When Cr2 Hf1 N7 Ti4 [R3m] is calculated with MACE-MPA-0 (machine-learned potential), the lowest ω_opt(Γ) (< 0 if imaginary) is 72.65 cm-1.
When Ti2 Zr1 [P6/mmm] is calculated with PBEsol, the lowest ω_opt(Γ) (< 0 if imaginary) is 99.41 cm-1.
When Pb1 Si1 Sn2 [P-4m2] is calculated with LDA, the lowest ω_opt(Γ) (< 0 if imaginary) is 42.93 cm-1.
When wurtzite GaN [P63mc] is calculated with revPBE, the lowest ω_opt(Γ) (< 0 if imaginary) is 126.9 cm-1.
We ran Stillinger-Weber (force field) on wurtzite CdS [P63mc] (+3% uniaxial strain along [11-20]) and found that its lowest ω_opt(Γ) (< 0 if imaginary) is 95.18 cm-1.
When Al6 Cu2 Ni1 [P-3m1] is calculated with PET-OMat-S (machine-learned potential), the lowest ω_opt(Γ) (< 0 if imaginary) is 85.83 cm-1.
We ran PBE on Al1 As3 In2 [I-4m2] (biaxially strained by -2.4% in the (110) plane) and found that its lowest ω_opt(Γ) (< 0 if imaginary) is 48.16 cm-1.
We ran MACE-MPA-0+D3(BJ) (machine-learned potential) on Hf2 S8 Sn1 Zr1 [I-42m] and found that its lowest ω_opt(Γ) (< 0 if imaginary) is 29.21 cm-1.
When alpha-tungsten trioxide [P4/nmm] (biaxially strained by +1.6% in the (001) plane) is calculated with WC, the lowest ω_opt(Γ) (< 0 if imaginary) is -235.1 cm-1.
When Ca3 Se1 Si1 [Imma] (-3% (001) biaxial strain, out-of-plane dimension fixed) is calculated with PBEsol, the lowest ω_opt(Γ) (< 0 if imaginary) is -68.89 cm-1.
We ran SevenNet-l3i5 (machine-learned potential) on Al2 As1 Sb1 [P-4m2] and found that its lowest ω_opt(Γ) (< 0 if imaginary) is 82.96 cm-1.
When Co1 Cu2 Sn1 [P-6m2] is calculated with PET-OMat-S (machine-learned potential) (remark: not the ground state), the lowest ω_opt(Γ) (< 0 if imaginary) is 103.7 cm-1.